Simulation summary

| Crystal | Space group | Method | Re εr at 633 nm wavelength | ε2 at 633 nm |
|---|---|---|---|---|
| YBaS2 | R3m | r2SCAN+rVV10 | -0.24 | 1.6 |